Calculated properties

ordered CuIn0.5Ga0.5O2 (space group P2/m, No. 10) by r2SCAN meta-GGA => average nearest-neighbor distance at the 6-coordinate Ga site 2.023 Å
Ga4Y3N7 (space group C2/m, No. 12) by r2SCAN meta-GGA => average nearest-neighbor distance at the 6-coordinate Ga site 2.232 Å
Sn2Ga (space group P2, No. 3) by DFT (PBEsol) => average nearest-neighbor distance at the 6-coordinate Ga site 2.861 Å
Ga2Sc5N7 (space group C2/m, No. 12) by DFT (PBE) => average nearest-neighbor distance at the 6-coordinate Ga site 2.202 Å